Simulation summary

KPuSn2Br8 (P2/m) by r2SCAN+rVV10 → average electron effective mass 11.00 m₀
RbPb3Cl7 (C2/m) by r2SCAN+rVV10 → average volume per atom 29.5 A^3/atom
K6BaO4 (P63mc) by r2SCAN → electron effective mass for density of states calculations 0.54 m₀, effective density of states at the conduction band edge at room temperature 9.9e+18 cm⁻³, energy distance from the lowest conduction band to the next 1.79 eV, hole eff. mass 12 m₀, valence-band density-of-states effective mass 23 m₀, hole effective density of states (Nv) at room temperature 2.8e+21 cm⁻³
KNa4GeAs3 (Pnma) by r2SCAN+rVV10 → rate of change of the band gap with pressure -41.5 meV/GPa, calculated derivative of the band gap with respect to ln V 1.13 eV, calculated direct band gap deformation potential ∂E_g,dir/∂ln V 0.33 eV, bulk modulus B 27.2 GPa
LaGaSb2 (P6/mmm) by r2SCAN+rVV10 → interband imaginary permittivity ε″ at 3 eV 16, interband imaginary permittivity ε″ at 5 eV 8.2
LiBaScS3 (Cmcm) by r2SCAN → main component V_zz of the EFG tensor at Li -0.028 ×10²¹ V/m², Li-site field-gradient asymmetry parameter 0.42, abs(C_Q) for Li 0.027 MHz, highest ν_NQR(Li) 0.014 MHz, main component V_zz of the EFG tensor at Ba 4.32 ×10²¹ V/m², Ba-site field-gradient asymmetry parameter 0.15
Ba8InGe2 (C2/m) by r2SCAN → net magnetic moment μ 0.00 μB per atom
Y2Ir5Zn5 (Pmmm) by r2SCAN → electronic density of states at the Fermi level N(E_F) 0.54 per eV per atom